{"compound": "Sc2Sb", "system": "thin (101)-oriented layer, around 7 Å in thickness", "method": "v2-sregTM", "E_vac − EF [eV]": 2.7}
{"compound": "TiAl2", "space_group": "I41/amd", "system": "(001) surface, 18.1 Å film", "method": "DFT-PBEsol", "E_vac − EF [eV]": 4.3}
{"compound": "SnPd6Sb2", "space_group": "P-62m", "system": "(10-10) facet, slab thickness = 19.3 Å", "method": "WC", "E_vac − EF [eV]": 4.6}
{"compound": "BaMgPtGe2", "space_group": "I-4m2", "system": "(100) surface, 6.6 Å film", "method": "DFT-PBEsol", "E_vac − EF [eV]": 3.4}
{"compound": "Pd2In3", "space_group": "P-3m1", "system": "(11-20) surface, 4.5 Å film", "method": "hybrid DFT (HSE06)", "E_vac − EF [eV]": 4.4}
{"compound": "Al4Mg2Sr3", "space_group": "C2/m", "system": "(010) facet, slab thickness = 9.6 Å", "method": "DFT-PBEsol", "E_vac − EF [eV]": 3.3}
{"compound": "Cu8GaAl2", "space_group": "P-1", "system": "(100) surface, 10.6 Å film", "method": "hybrid DFT (HSE06)", "E_vac − EF [eV]": 4.4}
{"compound": "RhIn2", "space_group": "Fm-3m", "system": "(111) surface, 10.9 Å film", "method": "hybrid DFT (HSE06)", "E_vac − EF [eV]": 4.0}
{"compound": "AlAuNb4C2", "space_group": "P-6m2", "system": "(11-20) facet, slab thickness = 6.2 Å", "method": "DFT-PBEsol", "remark": "doubtful: the cells may differ in a second way, such as a distortion that only some of them made, so their differences needn't come from the stated change", "E_vac − EF [eV]": 3.6}
{"compound": "VMn2Co", "space_group": "Fm-3m", "system": "(110) surface, 4.0 Å film", "method": "MS-PBEl", "remark": "doubtful", "E_vac − EF [eV]": 4.4}
{"compound": "Rh3Y2Si", "space_group": "P63/mmc", "system": "(10-10) facet, slab thickness = 14.2 Å", "method": "DFT (r2SCAN)", "E_vac − EF [eV]": 3.2}
{"compound": "Ba3LaO4", "space_group": "C2/m", "system": "(010) surface, 9.4 Å film", "method": "vdW-DF-cx", "E_vac − EF [eV]": 0.4}
{"compound": "Pt2CuIn4", "space_group": "R-3m", "system": "(11-20) surface, 10.7 Å film", "method": "DFT (r2SCAN)", "E_vac − EF [eV]": 4.3}
{"compound": "Sn2VBaF8", "space_group": "P-1", "system": "(110) facet, slab thickness = 10.4 Å", "method": "vdW-DF2", "E_vac − EF [eV]": 3.6}
{"compound": "ordered Zr0.5Ti1.5VC3", "space_group": "C2/m", "system": "(100) facet, slab thickness = 13.7 Å", "method": "DFT-PBEsol", "E_vac − EF [eV]": 4.3}
{"compound": "Cu2YSi2", "space_group": "I4/mmm", "system": "(100) facet, slab thickness = 7.9 Å", "method": "r²SCAN+SOC", "E_vac − EF [eV]": 4.2}
{"compound": "TaCaGe", "space_group": "P4/nmm", "system": "(101) facet, slab thickness = 3.6 Å", "method": "DFT (r2SCAN)", "E_vac − EF [eV]": 2.4}
{"compound": "PdAu4Ag3", "system": "(100) film, about 10 Å thick ({110} on the underlying tetragonal axes), with Li for the outermost Ag", "method": "HISS", "E_vac − EF [eV]": 4.2}
{"compound": "Ni4Co3Mo", "space_group": "I4/mmm", "system": "(100) facet, slab thickness = 8.7 Å", "method": "HISS", "remark": "doubtful", "E_vac − EF [eV]": 4.0}
{"compound": "GaAu2Sb", "space_group": "I-42d", "system": "(110) facet, slab thickness = 8.0 Å", "method": "DFT (LDA)", "remark": "doubtful: the cells may differ in a second way, such as a distortion that only some of them made, so their differences needn't come from the stated change", "E_vac − EF [eV]": 4.8}
{"compound": "Zr5ScN6", "space_group": "C2/m", "system": "(010) facet, slab thickness = 14.5 Å", "method": "r²SCAN+D3(BJ)", "E_vac − EF [eV]": 2.6}
{"compound": "RhNi4", "space_group": "I4/mmm", "system": "(110) surface, 5.4 Å film", "method": "HSE12s", "remark": "doubtful: the run may have ended in a false, metastable or unconverged electronic or spin state", "E_vac − EF [eV]": 4.2}
{"compound": "Mn3Rh", "space_group": "Pm-3m", "system": "(111) surface, 8.2 Å film", "method": "DFT-PBEsol", "E_vac − EF [eV]": 5.1}
{"compound": "AlNiCo2", "space_group": "I-4m2", "system": "(100) facet, slab thickness = 3.6 Å", "method": "hybrid DFT (HSE06)", "remark": "doubtful", "E_vac − EF [eV]": 4.1}
{"compound": "Zr2Al3", "space_group": "P4/m", "system": "(110) surface, 18.7 Å film", "method": "r²SCAN+D3(BJ)", "E_vac − EF [eV]": 3.6}
{"compound": "Sn2Te3", "space_group": "Pnma", "system": "nanosheet, 2 layers thick", "method": "SCAN", "E_vac − EF [eV]": 4.9}
{"compound": "RbCO2", "space_group": "Pbam", "system": "(010) surface, 5.6 Å film", "method": "r²SCAN+D3(BJ)", "E_vac − EF [eV]": 3.6}
{"compound": "SnCu2Sc2", "space_group": "Cmmm", "system": "(110) facet, slab thickness = 11.8 Å", "method": "DFT (r2SCAN)", "E_vac − EF [eV]": 3.4}
{"compound": "TaBSe", "space_group": "R-3m", "system": "nanosheet, 2 layers thick", "method": "DFT (LDA)", "remark": "doubtful", "E_vac − EF [eV]": 5.0}
{"compound": "TaPdNiTe3", "system": "neutral Ta vacancy in a sheet, 36-atom cell", "method": "HSE03", "E_vac − EF [eV]": 4.8}
{"compound": "Al3NiSc3Si2", "space_group": "P-62m", "system": "(10-10) facet, slab thickness = 11.3 Å", "method": "DFT (LDA)", "E_vac − EF [eV]": 3.6}
{"compound": "ordered PdTeSe0.5S0.5", "space_group": "P3m1", "system": "nanosheet, 3 layers thick", "method": "DFT (LDA)", "remark": "doubtful", "E_vac − EF [eV]": 6.0}